## ScAlN2 (11-20) (space group R3m), slab thickness = 9.8 Å
DFT-r2SCAN results
nearest-neighbor distance averaged over all atoms: 1.913 angstrom
film thickness measured between the outermost atomic centers: 8.452 angstrom
separation of the closest pair of atoms: 1.812 angstrom